DFT results

* antimonselite (Sb2Se3), (010) biaxial strain, ε = -1%: rVV10 lowest optical phonon frequency at Γ (imaginary shown as negative) 13.44 cm^-1
* Cd4Mg2S3Se3 (Cm): DFT-PBEsol lowest optical phonon frequency at Γ (imaginary shown as negative) 49.42 cm^-1